Compound & Functional & Remark & Segregation energy, E_seg, with respect to the most stable bulk site in Mo (negative for attraction) [eV] \\
\hline
N diffusion along the Σ19 (116)[1-10] symmetric tilt grain boundary in bcc Mo & RPBE & the same calculation in r2SCAN missed its lab check & -1.88 \\